Calculated properties

MoFCl⁺ → F⁺ + MoCl in the gas phase was studied in ωB97M-V//ωB97X-D3(BJ) (remark: not checked against measurements), where its dissociation energy at 0 K equals 13.79 eV.

Zr₄Al₃ in P6/mmm, no. 191 (cell and coordinates from the r²SCAN meta-GGA) was studied in DFT-PBEsol, where its ρ₀λ product along a (constant mean free path approximation) equals 20.0 ×10⁻¹⁶ Ω m², its resistivity–mean free path product for transport along c, constant-λ approximation equals 11.6 ×10⁻¹⁶ Ω m² and its ρ×λ figure of merit (constant mean free path, from the isotropic average of the conductivity tensor) equals 16.1 ×10⁻¹⁶ Ω m².